Calculated properties

crystal; symmetry; functional; remark; result; observed
Ta₇Mo₅ intermetallic; Cmmm; DFT (r2SCAN); -; volume per atom 17 A^3/atom; -
magnesium platinum oxide Mg₂PtO₄; Imma; DFT (r2SCAN); -; "rigidity modulus 63 GPa; elastic modulus 166 GPa"; -
thallium vanadium sulfide; I-43m; DFT (r2SCAN); -; net spin moment 0.0 μB/atom; -
cubic dititanium carbide; -; DFT (r2SCAN); -; volume per atom 13 A^3/atom; -
sodium trititanate; P2₁/m; DFT (r2SCAN); -; ΔH_f -3.0 eV/atom; formation enthalpy = -3.0138 eV/atom (298 K)
potassium triniobate; Cmcm; DFT (r2SCAN); -; bulk modulus B_0 68 GPa; -
lanthanum yttrium oxide; R3c; DFT (r2SCAN); without LO-TO splitting; highest optical phonon frequency at Γ 598 cm^-1; -
orthorhombic perovskite ScVO₃; -; hybrid DFT (HSE06); without scattering by spins; "aa component of the lattice thermal conductivity tensor at 300 K (phonon Boltzmann equation, DFT-HSE06) 5.38 W m⁻¹ K⁻¹; lattice thermal conductivity κ_b at 300 K from HSE06 BTE calculations 4.12 W m⁻¹ K⁻¹; lattice part of the thermal conductivity parallel to c at 300 K (Boltzmann transport theory, HSE06 hybrid DFT) 4.28 W m⁻¹ K⁻¹; mean phonon thermal conductivity κ_ph at 300 K for isotopically pure material (Boltzmann transport, HSE06) 4.61 W m⁻¹ K⁻¹; largest principal value of the lattice thermal conductivity tensor at 300 K (HSE06, phonon BTE) 5.38 W m⁻¹ K⁻¹"; -